Calculated properties

PtNbS₂TeSe [P1], P1 ordered phase, 60% dissimilar pairs / r²SCAN+D3(BJ) / ρ 7.082 g/cc / avg. NN distance rNN 2.456 Å / unit-cell edge length a 6.941 Å / b 6.966 Å / lattice constant c 7.118 Å
Ru₄YSi₆ [I-42m] / PBEsol+DMFT / largest long-lived d-shell local moment in the paramagnetic state 0.032 μB / maximum instantaneous local moment of a d shell 1.418 μB / mass enhancement factor 1.068
Co2ClI5 [Amm2], on the lattice of V2ClI5 / PBEsol+DMFT / largest long-lived d-shell local moment in the paramagnetic state 0.000 μB / maximum instantaneous local moment of a d shell 1.285 μB
BaSb₃ [P2₁/c], (001)-plane biaxial strain: -2.4% / HSE06 hybrid DFT / unit-cell edge length a 6.943 Å / b 8.047 Å / lattice constant c 10.59 Å / ρ 5.828 g/cc / avg. NN distance rNN 2.991 Å / minimum first-shell coordination distance d_min of Ba 3.517 Å
RuMo4Ni [P3m1] / DFT (PBEsol) / E_form 0.25 eV atom⁻¹
CsRbK2Sr4Bi4 [I4mm], -0.8% biaxial strain in the (001) plane / DFT (PBEsol) (remark: doubtful) / hole conductivity effective mass (directional harmonic mean) 0.745 mₑ
GaBiO₂S [P4mm] / MACE-MPA-0 (machine-learned potential) / single-crystal elastic constant C44 25.16 GPa / Poisson's ratio from the Hill-averaged bulk and shear moduli 0.322 / longitudinal sound velocity vl (polycrystalline) 4.699 km s⁻¹ / polycrystalline transverse sound velocity 2.410 km s⁻¹ / Debye temperature from elastic wave velocities 316.8 K
Fe6InGe [P4/mmm], +1.5% shear strain between [110] and [001] / MACE-MPA-0 (machine-learned potential) / ΔE vs. the undeformed cell 0.963 meV atom⁻¹ / shear stress σs 1.575 GPa
PbCs₂F₂I₄ [I4/mmm] / PBEsol+D3 / E_form -1.70 eV atom⁻¹
Zn₇PbO₈ [P3m1], (0001)-plane biaxial strain: +3% / HSE06 hybrid DFT / calculated lowest direct bandgap 3.211 eV
ordered Ta₀.₅Nb₀.₅VGe₀.₅Si₀.₅ [Pm] / DFT (PBEsol) / calculated band-gap energy 0.00 eV
PtSn₂VTe₈ [P-3m1] / TM / net magnetic moment μ 0.13 μB/atom
Cu₃TeF₈ [C222] / PBEsol+DMFT / largest long-lived d-shell local moment in the paramagnetic state 0.000 μB / maximum instantaneous local moment of a d shell 0.082 μB / mass enhancement factor 1.000
ZrPbO₃ [R-3c], shear strain of +3% between the [1-100] and [0001] directions / r2SCAN meta-GGA / average electron effective mass 0.36 mₑ
ordered Mg₀.₅Hg₀.₅SiAs₂ [Aem2] / PET-OMAD-S (machine-learned potential) / polycrystalline transverse sound velocity 2.249 km s⁻¹ / Debye temperature from elastic wave velocities 260.8 K
ordered LiSrAs₀.₇₅P₀.₂₅ [Pm], external pressure of 3 GPa / DFT (PBEsol) / average electron effective mass 0.54 mₑ